With HSE06 at r²SCAN's lattice, we obtain for Mg on Ti's site next to interstitial H in tetragonal SrTiO3 (I4/mcm) (charge -1, Cs symmetry, local vibrational mode: the 2nd highest of 3, a bend or wag of H across its bond to O) (remark: the perfect host has unstable modes in r2SCAN) a harmonic wavenumber of 995 cm-1. Calculations on a nitrogen self-interstitial in boron nitride (F-43m) (charge +1, D2d symmetry, local vibrational mode: the only one, mainly a stretch of N-N) with r²SCAN yield a harmonic wavenumber of 1692 cm-1, a harmonic wavenumber (¹⁵N in place of ¹⁴N at the defect's N) of 1664 cm-1 and a harmonic wavenumber (¹⁵N in place of ¹⁴N at an N 1.24 Å from the defect's N) of 1664 cm-1. With HSE06 at r²SCAN's lattice, we obtain for C on O's site next to Ga on In's site in bixbyite In2O3 (Ia-3) (charge +2, C1 symmetry, local vibrational mode: the 2nd highest of 3 found about its light atoms) (remark: its lab check passed, but had no case like this) a harmonic wavenumber of 1438 cm-1. With rev-vdW-DF2, we obtain for the band of the antisymmetric deformation of GeH3 bonded to Si (4 modes per cell) at the reacting site after the step Ge2H6(g) → GeH3* + GeH3* (at an adatom and the nearest rest atom (bare Si and bare Si)) on clean Si(111)-2×2 with adatoms (1.5 nm² cell) (remark: the product may have lower forms) a harmonic wavenumber (intensity-weighted mean) of 844 cm-1. Calculations on the cadmium–silicon complex (Cd_Ga–Si_Ga) in hexagonal gallium mononitride (charge 0, C1 symmetry, local vibrational mode: the 2nd highest of 10 found about its light atoms, mainly a stretch of N-Si) with r²SCAN (remark: the defect has a further local mode, which wasn't calculated; may lie within the host's longitudinal optical band) yield a harmonic wavenumber of 783 cm-1, a harmonic wavenumber (³⁰Si in place of ²⁸Si at the defect's Si) of 779 cm-1 and a harmonic wavenumber (¹⁵N in place of ¹⁴N at an N 1.78 Å from the defect's Si) of 767 cm-1. Calculations on the band of the antisymmetric deformation of CH3 bonded to C (the higher in wavenumber of 2 such; 2 modes per cell) at the reacting site after the step ZnEt2 → ZnEt* + Et* on bare Mo(110) surface (lateral cell size 1.1 nm²) with rev-vdW-DF2 (remark: such values missed their lab check in r2SCAN+rVV10; the product may have lower forms) yield a harmonic wavenumber (intensity-weighted mean) of 1435 cm-1. With r²SCAN+rVV10, we obtain for the band of the rock of CH3 bonded to Si (the highest in wavenumber of 3 such; 3 modes per cell) at the reacting site before the step O-SiMe3* + MoO2Cl2 → O-MoO2Cl* + SiMe3Cl (earlier: SiMe3(NMe2) binds at O-H and loses NMe2 as HNMe2) on α-cristobalite SiO₂(101) surface with 4.9 single silanol groups per nm² (lateral cell size 1.6 nm²) (remark: such values missed their lab check in r2SCAN+rVV10) a harmonic wavenumber (intensity-weighted mean) of 856 cm-1 and a harmonic wavenumber with D in place of H of 753 cm-1. Calculations on the band of the Ga-O stretch of OH bonded to Ga (the higher in wavenumber of 2 such; one mode per cell) at the reacting site before the step O-H* + WF6 → O-WF5* + HF on a-InGaZnO₄ with 6.9 surface OH sites per nm² (lateral cell size 1.2 nm²) with r²SCAN+rVV10 (remark: such values missed their lab check in r2SCAN+rVV10; one small patch, and a learned potential made the glass) yield a harmonic wavenumber of 683 cm-1 and a harmonic wavenumber with D in place of H of 668 cm-1. With r²SCAN, we obtain for N on O's site next to Si on Zn's site in wurtzite ZnO (P63mc) (charge +1, Cs symmetry, local vibrational mode: the 10th highest of 10, in a phonon gap) (remark: its lab check passed, but had no case like this) a harmonic wavenumber of 301 cm-1, a harmonic wavenumber (³⁰Si in place of ²⁸Si at the defect's Si) of 299 cm-1 and a harmonic wavenumber (¹⁵N in place of ¹⁴N at the defect's N) of 300 cm-1. Calculations on the band of the symmetric Ru-F stretch of F bonded to three Ru (3 modes per cell) at the reacting site after the step WF4* → WF3* + F* (earlier: WF6 dissociates at its bond to F, then the fragment gives F to the face) on bare Ru(0001) surface (lateral cell size 1.0 nm²) with PBEsol (remark: such values missed their lab check in r2SCAN+rVV10; the product may have lower forms) yield a harmonic wavenumber (intensity-weighted mean) of 392 cm-1. With PBEsol, we obtain for the band of the Mo-O stretch of O bonded to Mo and Sn (one mode per cell) at the reacting site after the step MoO2Cl2 → MoO2Cl* + Cl* on rutile-phase SnO₂(110), clean (lateral cell size 1.3 nm²) (remark: such values missed their lab check in r2SCAN+rVV10; the product may have lower forms) a harmonic wavenumber of 779 cm-1. Calculations on the nitrogen–vacancy complex (N_O–V_Al) in θ-aluminium oxide (charge +4, at a 3-fold site of O, Cs symmetry, local vibrational mode: the 2nd highest of 3) with PBEsol at r²SCAN's lattice (remark: its lab check passed, but had no case like this; the structure may be metastable in r2SCAN) yield a harmonic wavenumber (100-site cell, one k-point) of 1401 cm-1. Calculations on the niobium–silicon complex (Nb_Zr–Si_Zr) in baddeleyite (zirconium oxide) (charge 0, C1 symmetry, local vibrational mode: the 2nd highest of 2, mainly a stretch of O-Si) with RPBE at r²SCAN's lattice (remark: its lab check passed, but had no case like this) yield a harmonic wavenumber of 842 cm-1. Calculations on Re on W's site next to interstitial H in 2H-WSe2 (P63/mmc) (2H polytype, at the measured lattice, charge 0, C2v symmetry, local vibrational mode: the 3rd highest of 3, a bend or wag of H across its bonds to W and W) with r²SCAN yield a harmonic wavenumber of 871 cm-1 and a harmonic wavenumber (D in place of the defect's H) of 618 cm-1. With r²SCAN, we obtain for N on O's site next to Si on La's site in hexagonal La2O3 (P-3m1) (charge +3, at a 4-fold site of O, C1 symmetry, local vibrational mode: the 4th highest of 5) (remark: its lab check passed, but had no case like this) a harmonic wavenumber of 837 cm-1 and a harmonic wavenumber (³⁰Si in place of ²⁸Si at the defect's Si) of 831 cm-1. Calculations on Ge on Y's site next to interstitial O in cubic Y2O3 (Ia-3) (charge +2, C1 symmetry, local vibrational mode: the only one found about its light atoms, mainly a stretch of O-O) with PBEsol at r²SCAN's lattice (remark: its lab check passed, but had no case like this) yield a harmonic wavenumber of 944 cm-1. With r²SCAN+rVV10, we obtain for the band of the Al-O stretch of OH bonded to Al and Hf (one mode per cell) at the reacting site after the step O-H* + Hf(NMe2)4 → O-Hf(NMe2)3* + HNMe2 on AlN(10-10), with one OH on each top Al and one H on each top N (0.9 nm² cell) (remark: noisy force constants; the product may have lower forms) a harmonic wavenumber of 756 cm-1 and a harmonic wavenumber with D in place of H of 730 cm-1. Calculations on the band of the Mo-Cl stretch of Cl bonded to Mo (one mode per cell) at the reacting site after the step MoO2Cl2 → MoO2Cl* + Cl* on bare GaAs(110) (1.4 nm² cell) with rev-vdW-DF2 (remark: the product may have lower forms) yield a harmonic wavenumber of 434 cm-1. Calculations on the band of the rock of CH3 bonded to N (the 2nd highest in wavenumber of 3 such; 3 modes per cell) at the reacting site after the step S-H* + Hf(NMe2)4 → S-Hf(NMe2)3* + HNMe2 on Ge(100)-(2×1), with one SH and one H on each dimer, and every SH on the same side of the row (1.3 nm² cell) with r²SCAN+rVV10 (remark: the product may have lower forms) yield a harmonic wavenumber (intensity-weighted mean) of 1149 cm-1 and a harmonic wavenumber with D in place of H of 924 cm-1. Calculations on the beryllium–silicon complex (Be_Al–Si_Al) in zinc blende aluminium arsenide (F-43m) (charge 0, Cs symmetry, local vibrational mode: the 3rd highest of 3) with RPBE at r²SCAN's lattice (remark: may lie within the host's longitudinal optical band) yield a harmonic wavenumber (64-site cell, one k-point) of 432 cm-1. Calculations on the band of the N-H stretch of NH bonded to two Si (one mode per cell) at the reacting site after the step N-H* + HfCl4 → N-HfCl3* + HCl on β-Si3N4(0001) with 6.0 NH2 and 6.0 NH per nm² (1.5 nm² cell) with r²SCAN+rVV10 (remark: such values missed their lab check in r2SCAN+rVV10; the product may have lower forms) yield a harmonic wavenumber of 3521 cm-1, an anharmonic wavenumber (Morse estimate) of 3362 cm-1 and a harmonic wavenumber with D in place of H of 2572 cm-1. Calculations on the carbon–silicon complex (C_O–Si_Hf) in hafnium dioxide (Pca2₁) (charge +2, at a 4-fold site of O, C1 symmetry, local vibrational mode: the highest of 3, shared by the defect's C and Si) with HSE06 at r²SCAN's lattice (remark: its lab check passed, but had no case like this; the structure may be metastable in r2SCAN) yield a harmonic wavenumber (96-site cell, one k-point) of 988 cm-1. With RPBE at r²SCAN's lattice, we obtain for the carbon–hydrogen complex (C_As–Hᵢ) in cubic boron monoarsenide (F-43m) (charge 0, C3v symmetry, local vibrational mode: the 3rd highest of 9, shared by the defect's H and C, 2-fold degenerate) a harmonic wavenumber (64-site cell, one k-point) of 831 cm-1. Calculations on the boron–boron complex (B_Be–B_Be) in bromellite (beryllium monoxide) (charge -2, C1 symmetry, local vibrational mode: the 2nd highest of 2) with PBEsol at r²SCAN's lattice (remark: its lab check passed, but had no case like this) yield a harmonic wavenumber of 1191 cm-1. Calculations on the band of the rock of CH2 bonded to C and Ir (mixed with the skeletal bend at C bonded to three C and Ru; twist of CH2 bonded to C and Ir; one mode per cell) at the reacting site after the step Ru(EtCp)2 → C14H17Ru* + H* (Ru(EtCp)2 dissociates at a C-H bond of an ethyl's CH3) on bare Ir(111) (1.0 nm² cell) with rev-vdW-DF2 (remark: such values missed their lab check in r2SCAN+rVV10; the product may have lower forms) yield a harmonic wavenumber of 743 cm-1. With PBEsol, we obtain for the fluorine–nitrogen complex (F_S–N_S) in 2H-molybdenum(IV) sulfide (P6₃/mmc) (2H polytype, at the measured lattice, charge -1, Cs symmetry, local vibrational mode: the highest of 5) a harmonic wavenumber of 592 cm-1. Calculations on the sulfur–silicon complex (S_C–Si_C) in 4H-carborundum (P6₃mc) (4H polytype, charge +2, C1 symmetry, local vibrational mode: the highest of 3, in a phonon gap) with r²SCAN (remark: its lab check passed, but had no case like this) yield a harmonic wavenumber of 692 cm-1 and a harmonic wavenumber (³⁰Si in place of ²⁸Si at the defect's Si) of 681 cm-1. With r²SCAN+rVV10, we obtain for the band of the antisymmetric deformation of CH3 bonded to Si (2 modes per cell) at the reacting site after the step SiMe3(NMe2) → SiMe3* + NMe2* on bare W(110) surface (lateral cell size 1.1 nm²) (remark: such values missed their lab check in r2SCAN+rVV10; the product may have lower forms) a harmonic wavenumber (intensity-weighted mean) of 1433 cm-1 and a harmonic wavenumber with D in place of H of 1036 cm-1.